Computed values

With PBEsol on r2SCAN geometries, we obtain for one impact of a neutral 25 eV F atom on free sheet of graphene (incident along the normal, on a line that passes 1.10 Å from C at the top and 1.11 Å from C at the top, slab at 0 K, at the moment of the greatest force on the projectile) (remark: not checked against measurements; one trajectory, not a mean) a potential energy with respect to the substrate at rest and the projectile at infinite separation of 11.47 eV. Calculations on CH₂N adsorbed on θ-CuAl₂(101) (Al/Cu-terminated) with rev-vdW-DF2 yield a nearest-neighbour C_ads–Al_surf distance of 2.05 angstrom, a nearest-neighbour N_ads–Al_surf distance of 1.89 angstrom, a r_max(C–H), adsorbate-internal bonds of 1.11 angstrom and an internal C-N bond length of the adsorbate of 1.49 angstrom. Calculations on germanium replacing bismuth in alpha-bismuth triselenide with DD-RSH-CAM (remark: spin-orbit coupling matters here, and is left out; this method missed its lab check) yield a (+/-) CTL above the VBM of 0.28 eV and a (+/-) CTL below the CBM of 0.46 eV. Calculations on perovskite SrTiO3 with 6 Ba for Sr and 6 Hf for Ti in 8 formula units (one quasi-random cell, stress-free, space group Cm, pseudocubic axes a ≤ b ≤ c, single domain at 0 K and fixed strain) with DFT (LDA) (remark: the same calculation in r2SCAN+rVV10 missed its lab check; the cell is polar, so this may be a frozen ferroelectric's response; omits the quantum motion that keeps real SrTiO3 non-polar) yield a mean zero-frequency dielectric permittivity ε(0) of 50.1, a static dielectric constant along a of 56.5, a static dielectric tensor component εbb of 56.5 and an εc(0) of 37.3. Calculations on hydrogen at an interstitial site neighboring the fluorine self-interstitial in cubic calcium difluoride (charge 0, C3v symmetry, local vibrational mode: the 2nd highest of 4, a bend or wag of H across its bond to F, 2-fold degenerate) with PBEsol at r2SCAN's lattice yield a harmonic frequency ω of 1152 cm-1. With PBEsol ΔSCF on r2SCAN+rVV10 geometries, we obtain for a Hf atom (in C9H24HfN3; bonded to 3 N, and to 2 O of the surface) of the adsorbed product of the step O-H* + Hf(NEtMe)4 → O-Hf(NEtMe)3* + HNEtMe on hydroxylated wurtzite ZnO(101̄0), with 3.0 terminal OH, 3.0 bridging OH and 3.0 H₂O per nm² of surface (coverage 0.75 × 10¹⁴ cm⁻²) (remark: its lab check passed, but had no case like this; its calibration, in a metal, may not carry over; the product may have lower forms; less sure for a transition metal in a compound) a Hf 4f7/2 BE (vs. E_vac of the adsorbate-free surface, one-point calibration to experiment) of 19.54 eV. With DD-PBE0 on HSE06 geometries, we obtain for hydrogen at an interstitial site neighboring tantalum replacing zirconium in baddeleyite (zirconium oxide) (charge -1, spin 1/2, about C1 symmetry, nucleus: Zr with 7 O at 2.07 to 2.26 Å, 3.53 Å from the atom with the most spin) (remark: hardly checked against measurements for such a metal; the isotropic part lacks core polarization) an anisotropic component (A∥ − A_iso)/2 of the ⁹¹Zr hyperfine tensor of -0.35 MHz. Calculations on zirconium replacing aluminum neighboring yttrium replacing aluminum in aluminium nitride (AlN) (charge 0, spin 1/2, about Cs symmetry, nucleus: Al with 4 N at 1.82 to 1.91 Å, 3.29 Å from the atom with the most spin, mean of 2 alike) with DD-PBE0 on HSE06 geometries (remark: the isotropic part lacks core polarization) yield an isotropic ²⁷Al HFCC of 3.79 MHz and a ²⁷Al dipolar hyperfine coupling b (A∥ = a_iso + 2b) of 0.94 MHz. Calculations on hydrogen at an interstitial site neighboring titanium replacing hafnium in hafnon (hafnium(IV) silicate) (charge +1, atom: Si with 4 O at 1.60 to 1.71 Å, 2.2 Å from the defect) with r2SCAN ΔSCF (remark: such values missed their lab check; the frozen core may make Si's shifts 10 to 20% too large) yield a Si 2p core-level binding energy shift from the defect-free crystal of 0.83 eV, an initial-state Si 2p binding-energy shift with respect to the pristine crystal of 0.80 eV and a core-hole screening component of the silicon 2p XPS chemical shift vs. the defect-free crystal of 0.03 eV. Calculations on Al(CH₂CHCH₂)/Ni₂Al₃(101̄1) (Al-terminated) with rev-vdW-DF2 yield a q_ads (Bader) of -1.08 e, an adsorption-induced work function change at a coverage of one adsorbate per 1.21 nm² of 0.22 eV and a highest harmonic vibrational frequency of the adsorbate of 3012 cm-1. With LAK on r2SCAN geometries, we obtain for an In atom (bonded to 5 O; to 6 O without the defect; 2.47 Å from the defect) at an O vacancy (charge +2; the missing O was bonded to 2 In and 1 Zn; nearest metals Zn at 1.7 Å, In at 2.5 Å, In at 2.6 Å, In at 3.4 Å and In at 3.5 Å) in amorphous mixed oxide of indium, gallium and zinc in the atomic proportions 10:1:1 (remark: such values missed their lab check, which had only other elements; a learned potential made the glass) a ¹¹⁵In C_Q of 166 MHz. Calculations on the etch step F2(g) → 2 F (together on a further Si), with the surface's Si-Si and Si-H parted, and Si-H formed (the first reaction of F2 near the Si-Si dimer bond of (*Si)2(*SiH)SiF) on Si(100)-(2×1):H with one H on each dimer atom (1.18 nm² surface cell) with RPBE//r2SCAN+rVV10 (remark: r2SCAN+rVV10 missed its lab check on barriers; another bond may react more easily; other bonds change too; the saddle may be that of another motion) yield an activation barrier in the reverse direction of 6.66 eV. Calculations on Cl trapped at a vacancy of Si in TaSi2 (P6222) (Cl next to 5 Ta and 7 Si) with PBEsol on rescaled r2SCAN geometries (remark: not checked against measurements) yield a binding energy of interstitial chlorine to the vacancy excluding ZPE (positive for attraction) of 5.86 eV and a zero-point-corrected vacancy binding energy E_bind of interstitial Cl (ZPE from r2SCAN, positive when binding is favorable) of 5.87 eV. With r2SCAN ΔSCF, we obtain for an N atom (bonded to 6 Ti at 2.08 to 2.30 Å; 2.9 Å from the defect's centre; 2.1 Å into the electrode from the electrode's outer plane) at an N vacancy (in the electrode's outer plane) in a stack of amorphous Ta2O5 between TiN(001) electrodes with 5.2 more O per nm² (remark: atoms' shifts narrowly missed their lab check; one small model of the interface) a ΔBE (N 1s, same atom, with defect minus without) of 0.22 eV. Calculations on oxygen hopping between interstitial positions in TaTiN₂ (I4₁/amd, no. 141) (oxygen substitutes for and ejects a lattice nitrogen atom during migration, along [001], where diffusion is fastest) with r2SCAN+rVV10 + harmonic transition-state theory on rescaled r2SCAN geometries and vibrations (remark: not checked against measurements; the real crystal is probably full of vacancies, unlike this ideal one; one saddle of the network is mostly a move of host atoms, with an assumed prefactor; most of the impurity would be trapped at vacancies, so a measured diffusivity would be lower) yield a log10 of the diffusion coefficient in m²/s at 100 °C of -21.1, a log10 of the diffusion coefficient in m²/s at 400 °C of -14.6, a log10 of the diffusion coefficient in m²/s at 800 °C of -11.6, an Arrhenius activation energy Ea of diffusion at 400 °C of 1.08 eV and a log10 D0 (D0 in m²/s, T = 400 °C) of -6.5. Calculations on interstitial C near the SiO₂/4H-SiC interfaces on both polar faces (model 3) (depth 1.3 Å in the amorphous SiO₂ from interface 1 with the Si-face (0001) 4H-SiC, bonds to 1 O and 1 Si when charged +2, to 1 O and 2 Si when charged -2) with TASK (remark: one site in one model; includes a wider rearrangement of the stack; the same calculation in HSE06 missed its lab check) yield an ε(+1/0) − E_VBM, 4H-SiC of 0.14 eV.